Computed values

r2SCAN meta-GGA run on K2O2Zn [Ibam, no. 72] finished: calculated density = 3.49 g/cm3, formation energy with respect to competing phases = -18 meV per atom, energy of cohesion = 3.24 eV/atom [observed: density = 3.45 g/cm³ (single crystal, X-ray density)]
vdW-DF-cx run on RhTeCl [Pmmn] finished: calculated density = 6.35 g/cm3, formation energy with respect to competing phases = 30 meV per atom, total DOS at the Fermi energy = 0.21 per eV per atom
r²SCAN+rVV10 run on CsLuO2 [P6_3/mmc, no. 194] finished: calculated density = 8.12 g/cm3, energy of cohesion = 5.72 eV/atom [observed: CsLuO2 (phase not stated): density = 7.8 g/cm³]
r2SCAN meta-GGA run on GeMgO4Sr [Pnma, no. 62] finished: calculated density = 4.21 g/cm3, energy of cohesion = 5.32 eV/atom
r²SCAN+rVV10 run on CsGaSe2-mC16 finished: calculated density = 4.50 g/cm3, formation energy with respect to competing phases = 24 meV per atom, energy of cohesion = 3.46 eV/atom
DFT (PBE) run on GaIrLi2 [F-43m, no. 216] finished: calculated density = 8.52 g/cm3, formation energy with respect to competing phases = -85 meV per atom, energy of cohesion = 3.71 eV/atom, total DOS at the Fermi energy = 0.29 per eV per atom
r2SCAN meta-GGA run on BeCdF4 [I4_1/amd, no. 141] finished: calculated density = 4.64 g/cm3, formation energy with respect to competing phases = -3 meV per atom, energy of cohesion = 4.37 eV/atom
r²SCAN+rVV10 run on BFSe35Sn17 [Cm, no. 8] finished: calculated density = 5.66 g/cm3, energy of cohesion = 3.43 eV/atom